Simulation summary

GFN1-xTB (tight binding) gives orthorhombic InGa2P3 (Imm2) a Debye temperature from elastic constants of 341.6 K.